Calculations on cubic CsPtHg₃ (Pm3̄m) with r²SCAN yield a V/N of 31 Å³ per atom. With r²SCAN+rVV10, we obtain for the (041) surface of HfBi (Cmcm) a work function φ of 4.2 eV. With r²SCAN, we obtain for cubic CuRh₂Te₄ (Fd3̄m) a V/N of 24 Å³ per atom. With r²SCAN, we obtain for monoclinic Li₂Sn₂Se₃ (C2/c) a ΔEf of -0.8 eV atom⁻¹. With r²SCAN, we obtain for hexagonal LiErSn (P6₃mc) a ΔEf of -0.7 eV atom⁻¹. With r²SCAN+rVV10, we obtain for orthorhombic SrInBi (Pnma) a plasma frequency along the a axis of 1.09 eV, a plasma frequency for light polarized along b of 1.69 eV, an unscreened plasma frequency along c of 1.34 eV and a largest principal plasma frequency of 1.69 eV. With PBEsol, we obtain for Ca3Rh2Bi3 (Cmcm) a ΔEf of -0.6 eV atom⁻¹. With r²SCAN+rVV10, we obtain for tetragonal La₂PtO₄ (I4/mmm) a ΔEf of -2.8 eV atom⁻¹. Calculations on tetragonal ordered CuIn₀.₅Al₀.₅Se₂ (I4̄) with Kwant, on bands from HSE06 with spin-orbit coupling yield a J_peak (forward tunnelling) of 3.61 log₁₀ of A/cm², a zero-bias specific tunnel resistance of -5.1 log₁₀ of Ω cm² and a tunneling current density at 0.3 V reverse bias of 5.2 log₁₀ of A/cm². Calculations on tetragonal MgSnP₂ (I4̄2d) with r²SCAN+rVV10 yield a crystallographic density Dx of 3.44 g/cm^3 and an E_coh per atom of 3.50 eV atom⁻¹. With r²SCAN, we obtain for orthorhombic LiNd₄AgO₈ (Cmmm) a crystallographic density Dx of 6.97 g/cm^3 and an E_hull (compound itself excluded from the hull) of -12 meV per atom. With r²SCAN, we obtain for the (10-13) surface of α-Zr (P63/mmc) a surface formation energy of 1.9 J m-2. When Zr (α (hcp), P63/mmc) is measured, the mean surface energy is 1.9 J/m². With r²SCAN, we obtain for defect chalcopyrite ZnGa2Te4 (I-4) a crystallographic density Dx of 5.50 g/cm^3 and an E_hull (compound itself excluded from the hull) of -16 meV per atom. Experimentally, it has a density of 5.67 g/cm³ (defect chalcopyrite, structure uncertain). With HSE06, on the structure from r²SCAN+rVV10, we obtain for monoclinic BaBS₃ (P2₁/c) an optical dielectric constant ε∞ calculated with HSE06 of 3.98. With r²SCAN+D4 with the gap of HSE06, with independent particles, we obtain for trigonal Ge₂As₂Te₅ (P3̄m1) an extinction coefficient κ of the film at a wavelength of 193 nm of 1.24 and a thin-film refractive index (n) at λ = 193 nm of 1.16. Calculations on cubic ZrNiCuZn (F4̄3m) with r²SCAN yield a magnetic moment of 0.0 μ_B/atom.